Calculated properties

Crystal & System & Theory & Remark & Result \\
\hline
methylated amorphous SiO2 (a model of SiOCH), with 2.8 Si-CH3 and 1.4 OH per nm², carrying the product of O-H* + Ru(EtCp)(NC4H4) → O-Ru(EtCp)* + pyrrole & reaction Ru(EtCp)* + H2 → RuH* + EtCpH, 1.45 nm² of surface per supercell & optB88-vdW//r²SCAN+rVV10 & not checked against measurements; from a constrained structure, not a true saddle; one patch of a glass that a learned potential made; the reference surface relaxed to a lower form; the slab may have a lower form & transition-state energy (relative to the separated reactants) 0.68 eV \\
clean (100)-oriented TiN surface & tricarbonyl(trimethylenemethane)ruthenium adsorbed on a full inhibitor layer of benzoic acid (bound by PhCOOH → C7H5O2* + ½ H2; 5.6 per nm²), 1.78 nm² supercell, gas pressure 10 Pa & transition-state theory on r²SCAN+rVV10 & not checked against measurements; with estimated vibrations & log10 of the equilibrium fractional coverage by the intact molecule, ignoring reactions (250 °C) -10.3 \\
clean Ru(0001) & HfCl4 adsorbed on a full inhibitor layer of 1,2-ethanedithiol (bound by ethanedithiol → C2H5S2* + ½ H2; 3.2 per nm²), less one molecule per cell,, 1.57 nm² of surface per supercell & transition-state theory on optB88-vdW//r²SCAN+rVV10 & not checked against measurements; with estimated vibrations & Arrhenius activation energy of molecular desorption (250 °C) 2.49 eV; log10 of the rate constant of molecular desorption in s⁻¹ (150 °C) -12.1; log10 of the rate constant of molecular desorption in s⁻¹ (250 °C) -6.4; log10 of the rate constant of molecular desorption in s⁻¹ (350 °C) -2.5 \\
bare Cu(111) & bis(ethylbenzene)molybdenum adsorbed, 1.48 nm² cell & r²SCAN+rVV10 & crowded by its periodic images; the adsorbed molecule is an ion & change in the cell's dipole moment on adsorption (positive if its positive end points outward) 1.45 e Å; change in work function on adsorption -1.78 eV; zero-point correction to the adsorption energy -0.01 eV; harmonic entropy of adsorption (250 °C, 1 bar) -186 J/(mol K) \\
amorphous HfO2 film surface with an areal OH density of 6.7/nm² & reaction [C6H5O3P]H* + Hf(NMe2)4 → [C6H5O3P]Hf(NMe2)3* + HNMe2 (Hf(NMe2)4 = tetrakis(dimethylamido)hafnium) at a full inhibitor layer of phenylphosphonic acid (bound by PhPO3H2 + OH* → PC6H5O3* + H* + H2O; 3.3 per nm²), 1.19 nm² of surface per supercell & r²SCAN+rVV10 & not checked against measurements; one patch of a glass that a learned potential made; the top may be a constrained point on the way into the layer & transition-state energy (relative to the separated reactants) 0.09 eV \\
bare W(110) & reaction C8H20NSi* + H2 → SiMe2(nBu)(NMe2) + H* at a full inhibitor layer of butyl(dimethylamino)dimethylsilane (bound by SiMe2(nBu)(NMe2) → SiC8H20N* + ½ H2; 2.0 per nm²), 1.48 nm² cell & r²SCAN+rVV10 & - & Bader charge of the reacting C atom at the transition state -1.00 e; Bader charge of the reacting N atom at the transition state -1.45 e \\
Si0.5Ge0.5(100) with OH on each dimer's Si and H on its Ge, on alternate sides of the row & tricarbonyl(trimethylenemethane)ruthenium adsorbed, 1.22 nm² of surface per supercell & rev-vdW-DF2//r²SCAN+rVV10 & not checked against measurements; one random arrangement of the alloy & molecular adsorption energy (negative if bound) -0.56 eV \\
clean amorphous Al2O3 & reaction Ru(tmm)(CO)3 → RuC7H6O3* (in which its C bonds to the surface's O; Ru(tmm)(CO)3 = tricarbonyl(trimethylenemethane)ruthenium), 1.11 nm² of surface per supercell & rev-vdW-DF2//r²SCAN+rVV10 & r2SCAN+rVV10 missed its lab check on barriers; one patch of a glass that a learned potential made & transition-state energy (relative to the separated reactants) -0.51 eV \\